Relaxed structures from a DFT study of the reaction SiCl4(g) → SiCl3* + Cl* (dissociative adsorption; the two halves go to neighbouring atoms of two dimers in one row) at whichever two nearby dimer atoms give the lowest path (bare Ge and bare Ge) on clean Ge(001)-2×1

They can include metastable forms and reference structures, such as a clean host or a free molecule. Learned potentials proposed many of the starting structures, and made any amorphous part.

A slab (Cl4Ge112H32Si), relaxed in r2SCAN+rVV10 with the first 64 atoms held:
149
Lattice="16.001 0 0 0 16.001 0 0 0 27.5" pbc="T T F"
H 2 0.829 6
H 6 0.829 6
H 10.001 0.829 6
H 14.001 0.829 6
H 2 3.171 6
H 6 3.171 6
H 10.001 3.171 6
H 14.001 3.171 6
H 2 4.829 6
H 6 4.829 6
H 10.001 4.829 6
H 14.001 4.829 6
H 2 7.171 6
H 6 7.171 6
H 10.001 7.171 6
H 14.001 7.171 6
H 2 8.83 6
H 6 8.83 6
H 10.001 8.83 6
H 14.001 8.83 6
H 2 11.172 6
H 6 11.172 6
H 10.001 11.172 6
H 14.001 11.172 6
H 2 12.83 6
H 6 12.83 6
H 10.001 12.83 6
H 14.001 12.83 6
H 2 15.172 6
H 6 15.172 6
H 10.001 15.172 6
H 14.001 15.172 6
Ge 2 2 7
Ge 6 2 7
Ge 10.001 2 7
Ge 14.001 2 7
Ge 2 6 7
Ge 6 6 7
Ge 10.001 6 7
Ge 14.001 6 7
Ge 2 10.001 7
Ge 6 10.001 7
Ge 10.001 10.001 7
Ge 14.001 10.001 7
Ge 2 14.001 7
Ge 6 14.001 7
Ge 10.001 14.001 7
Ge 14.001 14.001 7
Ge 0 2 8.414
Ge 4 2 8.414
Ge 8.001 2 8.414
Ge 12.001 2 8.414
Ge 0 6 8.414
Ge 4 6 8.414
Ge 8.001 6 8.414
Ge 12.001 6 8.414
Ge 0 10.001 8.414
Ge 4 10.001 8.414
Ge 8.001 10.001 8.414
Ge 12.001 10.001 8.414
Ge 0 14.001 8.414
Ge 4 14.001 8.414
Ge 8.001 14.001 8.414
Ge 12.001 14.001 8.414
Ge 4.063 -0.001 9.824
Ge 7.989 0.005 9.829
Ge 12.06 0 9.831
Ge 15.984 -0.001 9.832
Ge 4.015 3.998 9.819
Ge 7.943 4.005 9.827
Ge 12.021 4 9.82
Ge 15.952 3.997 9.815
Ge 4.058 8.001 9.824
Ge 7.962 7.998 9.811
Ge 12.045 8.001 9.824
Ge 15.989 8.001 9.822
Ge 4.015 12.002 9.823
Ge 7.948 11.995 9.833
Ge 12.02 12 9.826
Ge 15.95 12.005 9.818
Ge 1.975 3.998 11.145
Ge 9.986 3.999 11.149
Ge 2.028 8.005 11.149
Ge 9.997 8.011 11.127
Ge 1.971 12.004 11.148
Ge 2.033 15.997 11.148
Ge 9.989 12.014 11.162
Ge 10.029 15.995 11.16
Ge 5.967 3.995 11.324
Ge 13.986 3.977 11.31
Ge 6.021 8.004 11.334
Ge 14.02 8.006 11.315
Ge 5.969 12.007 11.325
Ge 13.987 12.027 11.316
Ge 6.031 15.997 11.329
Ge 14.025 15.984 11.344
Ge 2.001 1.999 12.535
Ge 1.998 5.999 12.531
Ge 9.925 6.023 12.515
Ge 2 10.004 12.54
Ge 9.93 9.982 12.533
Ge 2.001 14.001 12.546
Ge 9.989 2.007 12.552
Ge 10.025 14.009 12.555
Ge 14.054 5.986 12.744
Ge 5.994 1.996 12.783
Ge 14.01 1.993 12.794
Ge 5.981 5.987 12.779
Ge 6.003 10.014 12.786
Ge 14.048 10.016 12.755
Ge 6.023 14.002 12.79
Ge 13.986 13.995 12.828
Ge 11.953 5.948 14.047
Ge 11.935 10.123 14.023
Ge 11.927 1.824 14.142
Ge 3.914 1.867 14.13
Ge 0.094 2.118 14.133
Ge 8.07 2.111 14.14
Ge 0.099 5.862 14.137
Ge 8.06 5.853 14.114
Ge 3.905 6.129 14.126
Ge 3.922 9.871 14.12
Ge 0.095 10.141 14.147
Ge 8.072 10.189 14.136
Ge 8.102 13.831 14.138
Ge 0.086 13.857 14.147
Ge 3.933 14.132 14.122
Ge 11.878 14.07 14.14
Ge 10.913 3.903 14.921
Ge 3.015 3.996 14.916
Ge 0.983 8.002 14.915
Ge 11.082 8.039 14.891
Ge 3.037 12.004 14.904
Ge 0.991 15.985 14.921
Ge 8.985 15.973 14.891
Ge 8.571 8.013 15.178
Ge 11.129 12.039 15.334
Ge 3.378 8.004 15.74
Ge 3.385 15.995 15.743
Ge 11.362 15.961 15.728
Ge 0.623 3.987 15.752
Ge 8.541 4 15.756
Ge 0.654 12 15.767
Ge 8.586 11.999 15.828
Cl 8.234 7.985 17.343
Cl 13.581 10.129 17.334
Si 12.404 11.831 17.337
Cl 13.687 13.421 17.589
Cl 11.217 11.728 18.999

A slab (Cl4Ge112H32Si), relaxed in r2SCAN+rVV10 with the first 64 atoms held:
149
Lattice="16.001 0 0 0 16.001 0 0 0 27.5" pbc="T T F"
H 2 0.829 6
H 6 0.829 6
H 10.001 0.829 6
H 14.001 0.829 6
H 2 3.171 6
H 6 3.171 6
H 10.001 3.171 6
H 14.001 3.171 6
H 2 4.829 6
H 6 4.829 6
H 10.001 4.829 6
H 14.001 4.829 6
H 2 7.171 6
H 6 7.171 6
H 10.001 7.171 6
H 14.001 7.171 6
H 2 8.83 6
H 6 8.83 6
H 10.001 8.83 6
H 14.001 8.83 6
H 2 11.172 6
H 6 11.172 6
H 10.001 11.172 6
H 14.001 11.172 6
H 2 12.83 6
H 6 12.83 6
H 10.001 12.83 6
H 14.001 12.83 6
H 2 15.172 6
H 6 15.172 6
H 10.001 15.172 6
H 14.001 15.172 6
Ge 2 2 7
Ge 6 2 7
Ge 10.001 2 7
Ge 14.001 2 7
Ge 2 6 7
Ge 6 6 7
Ge 10.001 6 7
Ge 14.001 6 7
Ge 2 10.001 7
Ge 6 10.001 7
Ge 10.001 10.001 7
Ge 14.001 10.001 7
Ge 2 14.001 7
Ge 6 14.001 7
Ge 10.001 14.001 7
Ge 14.001 14.001 7
Ge 0 2 8.414
Ge 4 2 8.414
Ge 8.001 2 8.414
Ge 12.001 2 8.414
Ge 0 6 8.414
Ge 4 6 8.414
Ge 8.001 6 8.414
Ge 12.001 6 8.414
Ge 0 10.001 8.414
Ge 4 10.001 8.414
Ge 8.001 10.001 8.414
Ge 12.001 10.001 8.414
Ge 0 14.001 8.414
Ge 4 14.001 8.414
Ge 8.001 14.001 8.414
Ge 12.001 14.001 8.414
Ge 4.065 0 9.825
Ge 7.993 0 9.831
Ge 12.061 0 9.828
Ge 15.988 0 9.828
Ge 4.015 3.999 9.824
Ge 7.937 3.998 9.823
Ge 12.016 3.997 9.82
Ge 15.945 3.999 9.82
Ge 4.064 8 9.826
Ge 7.977 8.001 9.822
Ge 12.048 8 9.824
Ge 15.992 8.001 9.824
Ge 4.016 12.001 9.824
Ge 7.938 12.003 9.823
Ge 12.017 12.004 9.819
Ge 15.945 12.003 9.821
Ge 2.034 0.001 11.147
Ge 1.972 4 11.145
Ge 9.974 3.993 11.135
Ge 2.034 8.001 11.149
Ge 10.015 8 11.146
Ge 1.972 12.001 11.145
Ge 9.975 12.003 11.135
Ge 10.037 15.999 11.165
Ge 6.031 0 11.333
Ge 14.028 0.001 11.335
Ge 5.97 4.001 11.33
Ge 13.977 3.991 11.318
Ge 6.028 8 11.338
Ge 14.023 8.002 11.314
Ge 5.97 12 11.33
Ge 13.976 12.011 11.319
Ge 2 2.002 12.537
Ge 2 5.998 12.536
Ge 9.956 5.985 12.505
Ge 2 10.003 12.537
Ge 9.955 10.013 12.508
Ge 2 14.001 12.534
Ge 9.995 13.988 12.547
Ge 9.995 2.008 12.55
Ge 5.998 2.001 12.792
Ge 14.003 2.003 12.796
Ge 6.003 5.994 12.798
Ge 14.03 5.997 12.764
Ge 6.004 10.008 12.797
Ge 14.029 10.006 12.764
Ge 5.999 14 12.793
Ge 14.003 14 12.797
Ge 11.912 6.006 14.036
Ge 11.911 10.004 14.039
Ge 3.912 1.875 14.132
Ge 11.916 1.872 14.144
Ge 0.088 2.132 14.134
Ge 8.078 2.137 14.143
Ge 0.093 5.871 14.133
Ge 8.103 5.864 14.112
Ge 3.913 6.132 14.132
Ge 3.914 9.872 14.132
Ge 0.091 10.129 14.133
Ge 8.102 10.137 14.114
Ge 0.09 13.868 14.133
Ge 8.081 13.865 14.141
Ge 3.911 14.129 14.131
Ge 11.916 14.139 14.143
Ge 0.987 -0.001 14.916
Ge 8.981 0.002 14.912
Ge 3.011 4.005 14.92
Ge 0.987 8 14.92
Ge 3.011 11.999 14.92
Ge 10.958 3.96 14.965
Ge 10.958 12.052 14.965
Ge 8.667 8 15.207
Ge 11.175 8.004 15.247
Ge 3.377 0.001 15.743
Ge 11.37 0.004 15.746
Ge 0.617 4.002 15.753
Ge 8.566 4.015 15.773
Ge 3.382 8.002 15.755
Ge 0.616 11.998 15.752
Ge 8.566 11.988 15.773
Cl 8.036 7.992 17.309
Cl 14.164 8.001 17.272
Si 12.106 7.981 17.407
Cl 11.571 6.288 18.419
Cl 11.545 9.624 18.483
